{"formula": "TiTaRu2", "sg": "P4/mmm", "case": "(110) surface, 6.6 Å film", "xc": "DFT (LDA)", "mean density of states in a window of roughly ±0.2 eV centred on EF [states/eV per atom]": 0.773}
{"formula": "Mg16ScAl12", "sg": "I-43m, cubic", "case": "magnesium-site silver (Ag_Mg) (16-fold site), site fraction 1/16", "xc": "SCAN", "remark": "doubtful: it includes the strain energy of another functional's geometry", "substitutional energy [eV]": 0.03}
{"formula": "graphite (C)", "sg": "P63/mmc", "case": "sheet, 1 layer", "xc": "DFT (LDA)", "energy of cleavage [J m⁻²]": 0.17}
{"formula": "IrRhPt2O8", "sg": "Pmmm", "xc": "DFT (PBE)", "average bond length from Ir to its 6 closest atoms [angstrom]": 1.996}
{"formula": "CO2", "sg": "P6222, hexagonal", "xc": "HSE06@PBE", "calculated electronic band gap [eV]": 8.69}
{"formula": "CsRbScInF6", "sg": "F-43m", "xc": "DFT (LDA)", "hole effective mass (harmonic mean over directions) [mₑ]": 1.211}
{"formula": "InAl2N2As(11-20) slab", "sg": "P3m1, trigonal", "case": "3.5 Å thick film", "xc": "r2SCAN+D3(BJ)", "E_vac − E_CBM [eV]": 3.60}
{"formula": "CdHgSSe(11-20) slab", "sg": "R3m, rhombohedral", "case": "4.3 Å thick film", "xc": "DFT (PBE)", "E_vac − E_CBM [eV]": 4.12}
{"formula": "L12 NiPd3", "xc": "DFT (PBEsol)", "remark": "doubtful", "net magnetization [Bohr magnetons per atom]": 0.34}
{"formula": "ZrSn3S8", "sg": "C2/m, monoclinic", "xc": "PBE+D3(BJ)", "cell parameter a [angstrom]": 23.88, "unit-cell edge length b [angstrom]": 3.654, "c-axis length [angstrom]": 6.370}
{"formula": "Ge3Si2C", "sg": "Cm, monoclinic", "xc": "DFT (PBEsol)", "calculated electronic band gap [eV]": 0.00}
{"formula": "InSn", "sg": "C2/m", "xc": "DFT (PBE)", "mean density of states in a window of roughly ±0.2 eV centred on EF [states/eV per atom]": 0.468, "average electron speed at the Fermi level [10⁵ m/s]": 13.35}